Within r2SCAN+U and HSE06, MnSe<sub>2</sub>O<sub>5</sub> [C2/c] is found to have a strongest infrared line of 525 cm-1, a strongest infrared line's intensity of 1506 km/mol, a total infrared intensity of 4770 km/mol and a highest polar longitudinal frequency of 912 cm-1.
chekhovichite (Bi<sub>2</sub>Te<sub>2</sub>O<sub>5</sub>(TeO<sub>3</sub>)<sub>2</sub>) was studied in r2SCAN, where its strongest infrared line equals 569 cm-1, its strongest infrared line's intensity equals 1969 km/mol, its total infrared intensity equals 16871 km/mol and its highest polar longitudinal frequency equals 771 cm-1.